Ti3Nb3Rh4Cu4Al2 in Fmm2 was studied in DFT (PBEsol), where its formation energy equals -0.3 eV/atom.